{"compound": "PbTe2", "space_group": "Pa-3", "method": "r2SCAN+rVV10 and r2SCAN", "average longitudinal optical (LO) phonon energy [meV]": 12}
{"compound": "Ca6PdO8", "space_group": "Fm-3m", "method": "DFT (r2SCAN)", "average longitudinal optical (LO) phonon energy [meV]": 63}
{"compound": "WTeO6", "space_group": "R-3", "method": "DFT (r2SCAN)", "average longitudinal optical (LO) phonon energy [meV]": 79}
{"compound": "Ca3SbBO3", "space_group": "P6_3/mmc", "method": "DFT (r2SCAN)", "average longitudinal optical (LO) phonon energy [meV]": 42}
{"compound": "ZnC6H2O4N2·2H2O", "space_group": "P-1", "method": "r2SCAN+rVV10 and r2SCAN", "average longitudinal optical (LO) phonon energy [meV]": 56}
{"compound": "BaSrCr2O8", "space_group": "R-3", "method": "DFT (r2SCAN)", "average longitudinal optical (LO) phonon energy [meV]": 32}
{"compound": "CsP4N7", "space_group": "Pnma", "method": "DFT (r2SCAN)", "average longitudinal optical (LO) phonon energy [meV]": 99}
{"compound": "YCuTe2", "space_group": "P3m1", "method": "r2SCAN+rVV10 and r2SCAN", "average longitudinal optical (LO) phonon energy [meV]": 21}
{"compound": "cubic Sc2O3", "method": "DFT (r2SCAN)", "average longitudinal optical (LO) phonon energy [meV]": 86}
{"compound": "AlGeP", "space_group": "P3m1", "method": "DFT (r2SCAN)", "average longitudinal optical (LO) phonon energy [meV]": 55}
{"compound": "SnN2Se2", "space_group": "C2/m", "method": "r2SCAN+rVV10 and r2SCAN", "average longitudinal optical (LO) phonon energy [meV]": 24}
{"compound": "BaCdO2", "space_group": "Pnma", "method": "DFT (r2SCAN)", "average longitudinal optical (LO) phonon energy [meV]": 52}